Hf3AuCN [P-3m1]
functional: DFT-r2SCAN
real part of the dielectric function at 633 nm: -5.0
imaginary part of the dielectric constant at a wavelength of 633 nm: 16

yttrium zinc sulfide (Y$_{5}$ZnS$_{4}$) [I4/m]
functional: DFT-r2SCAN
real part of the dielectric function at 633 nm: -4.1
imaginary part of the dielectric constant at a wavelength of 633 nm: 10

calcium lanthanum nickel germanide (CaLaNi$_{4}$Ge$_{2}$) [P$\bar{6}$m2]
functional: DFT-r2SCAN
real part of the dielectric function at 633 nm: -1.6
imaginary part of the dielectric constant at a wavelength of 633 nm: 10

rubidium silver calcium bromide (Rb$_{3}$Ag$_{2}$CaBr$_{9}$) [P$\bar{3}$m1]
functional: r2SCAN+rVV10
real part of the dielectric function at 633 nm: 1.9
imaginary part of the dielectric constant at a wavelength of 633 nm: 2.3

yttrium ruthenium antimonide (Y$_{5}$Ru$_{2}$Sb) [I4/mcm]
functional: DFT-r2SCAN
real part of the dielectric function at 633 nm: 0.24
imaginary part of the dielectric constant at a wavelength of 633 nm: 20

Sr6As3O2 [I4/mmm]
functional: r2SCAN+rVV10
real part of the dielectric function at 633 nm: 4.7
imaginary part of the dielectric constant at a wavelength of 633 nm: 0.84

La-Sc-Mg-Zn compound LaScMgZn [P4mm]
functional: DFT-r2SCAN
real part of the dielectric function at 633 nm: -8.8
imaginary part of the dielectric constant at a wavelength of 633 nm: 21

RuPaPH [P4/nmm]
functional: DFT-r2SCAN
real part of the dielectric function at 633 nm: 9.2
imaginary part of the dielectric constant at a wavelength of 633 nm: 19

La-Ir compound La$_{2}$Ir [Pnma]
functional: DFT-r2SCAN
real part of the dielectric function at 633 nm: -4.5
imaginary part of the dielectric constant at a wavelength of 633 nm: 12

Th-Ru-Sn compound Th$_{6}$RuSn$_{2}$ [P$\bar{6}$2m]
functional: DFT-r2SCAN
real part of the dielectric function at 633 nm: -12
imaginary part of the dielectric constant at a wavelength of 633 nm: 22

erbium nickel germanide (ErNiGe$_{3}$) [Cmmm]
functional: DFT-r2SCAN
real part of the dielectric function at 633 nm: 1.7
imaginary part of the dielectric constant at a wavelength of 633 nm: 22

mercury selenide (HgSe) [Pm$\bar{3}$n]
functional: r2SCAN+rVV10
real part of the dielectric function at 633 nm: 6.6
imaginary part of the dielectric constant at a wavelength of 633 nm: 5.7